[r2SCAN+rVV10] W(110)/wz-Al0.67Sc0.33N(0001)/W(110) heterostructure under short-circuit conditions, 8 cation planes thick, ordered alloy with zigzag chains of the rarer cation, bcc W strained to fit the film, abrupt single-domain model, with 1/3 N added for each outermost cation at its top interface, polarized toward the top interface, at the interface that the polarization points toward (remark: not checked against measurements): areal density of contacts from the film's Al to the electrode's W = 10.9 per nm², shortest length of contacts from the film's Al to the electrode's W = 2.96 Å, mean length of contacts from the film's Al to the electrode's W = 3.16 Å
[r2SCAN molecular dynamics] pristine amorphous Al2O3 surface, one impact of a neutral 25 eV Ar atom, along the surface normal, targeted 0.1 Å off the highest Al atom, path 0.10 Å from Al (0.5 Å below the top) and 1.69 Å from O (at the top), 0 K slab (remark: one trajectory, not a mean; a learned potential made the glass): kinetic energy of the atoms that stay (at the run's end, after 195 fs) = 9.90 eV, gain in potential energy (at the run's end, after 195 fs) = 9.19 eV, energy carried off by the damping that stands for the surrounding solid (at the run's end, after 195 fs) = 4.99 eV
[TASK on r2SCAN geometries] Sn-doped GaN (P63mc, 2.78% of N sites substituted, 1.2×10²¹ cm⁻³), regularly spaced neutral dopants, constrained to the pristine r2SCAN cell, no SO coupling (remark: not checked against measurements): dopant scattering potential for holes (rms matrix element times cell volume, between states 0.61 Å⁻¹ apart and 0.17 eV from the band edge) = 62 eV Å³
[r2SCAN meta-GGA] a-InGaZnO (In:Ga:Zn = 2:1:3), In atom (bonded to 5 O; 3.60 Å from the defect) at an O vacancy holding one H (charge +1; as H on metal; the missing O was bonded to 1 Ga and 2 Zn; nearest metals Ga at 1.8 Å, Zn at 1.9 Å, Zn at 2.1 Å, Zn at 2.9 Å and Ga at 3.3 Å) (remark: such values missed their lab check, which had only other elements; a learned potential made the glass): quadrupole coupling C_Q of ¹¹⁵In = -222 MHz, field-gradient asymmetry η = 0.70
[DD-PBE0] interstitial O in amorphous In-Zn oxide (In:Zn = 1:3), at a site where it rests at charge 0 as a peroxide ion, with O bonded to Zn at 1.98 Å, Zn at 2.04 Å, Zn at 2.42 Å, and O bonded to Zn at 1.98 Å, Zn at 2.04 Å (remark: a learned potential made the glass; not checked against measurements, and a related check on crystals missed; one site in one model; includes a lasting rearrangement of the glass): transition level below conduction band (0/-2) = 0.85 eV
[r2SCAN+rVV10] parallel-stacked bilayer GaS in the AbbA BccB configuration, under a normal load of 2 GPa, stacking sequence read from the bottom, uppercase = anion (remark: not checked against measurements): interlayer spacing between the facing atomic planes = 2.922 Å, electrostatic potential step (vacuum above minus below) = -20.5 mV, interlayer shear mode of rigid layers = 23.1 cm-1, interlayer breathing mode of rigid layers = 43.8 cm-1, mean electrostatic potential at the upper layer's atoms minus the lower's = -20.9 mV, electron transfer from the lower layer to the upper = 1.05 ×10¹² cm⁻²
[ωB97M-V//ωB97X-D3(BJ)] gas-phase reaction HfCl4 + Si(OH)3(Si(OH)3) → Hf(Si(OH)3)Cl3 + SiCl(OH)3, second reactant: a molecular model of an oxygen vacancy, which is an Si-Si bond; surface modeled: silica (remark: not checked against measurements; the saddle lies below the separated products; another of the model's groups binds in the highest saddle, which may lie too low; a lower saddle may exist): activation enthalpy at 298 K (from separated reactants, singlet path) = 44.3 kJ/mol
[r2SCAN meta-GGA] amorphous In2O3, O atom (bonded to 3 In; 2.70 Å from the defect) at an O vacancy holding one H (charge +1; as H on metal; the missing O was bonded to 4 In; nearest metals In at 2.2 Å, In at 2.3 Å, In at 2.3 Å, In at 2.6 Å and In at 3.9 Å) (remark: such values missed their lab check; a learned potential made the glass): quadrupole coupling C_Q of ¹⁷O = 3.69 MHz, field-gradient asymmetry η = 0.81
[r2SCAN meta-GGA] a-InGaZnO (In:Ga:Zn = 1:2:1), Ga atom (bonded to 5 O at 1.85 to 2.10 Å), non-defective cell, melt-quench realization 7 (remark: such values missed their lab check; a learned potential made the glass): quadrupole coupling C_Q of ⁷¹Ga = -11.3 MHz, field-gradient asymmetry η = 0.83
[DFT (PBEsol)] (Sr, Ti) co-doped layered hexagonal AlN with 25% Sr and 25% Ti on the cation sites, layers held flat, zero external stress, random alloy modelled by one Al24Sr12Ti12N48 SQS (remark: not checked against measurements): energy relative to the wurtzite phase = 219.8 meV per formula unit
[PBEsol on HSE06 geometries] c-BN, vacancy-oxygen pair (V(N)–O(N)), charge +1, spin 1/2, about Cs symmetry, nucleus: B with 4 N at 1.54 to 1.57 Å, 2.3 Å from the atom with the most spin, mean of 2 alike (remark: this charge is never the stable one): isotropic ¹¹B hyperfine coupling a = 16.1 MHz, axial ¹¹B hyperfine coupling b (A∥ = a + 2b) = 0.95 MHz, quadrupole coupling eQVzz/h of ¹¹B = 0.21 MHz, net spin on the atom (in its Voronoi cell) = 0.012 electrons
[HSE06 on r2SCAN geometries] amorphous InGaO_x (In/Ga = 3/1), In atom (bonded to 6 O at 2.13 to 2.35 Å), non-defective cell, melt-quench realization 6 (remark: such values missed their lab check, which had only other elements; a learned potential made the glass): quadrupole coupling C_Q of ¹¹⁵In = 82 MHz